At the r²SCAN+rVV10 level, Rb4La3CeSe8 in R-3m, #166 shows a Rb RMS displacement per axis at 298 K of 0.133 Å, a La RMS displacement per axis at 298 K of 0.097 Å, a Ce RMS displacement per axis at 298 K of 0.096 Å and a Se RMS displacement per axis at 298 K of 0.105 Å.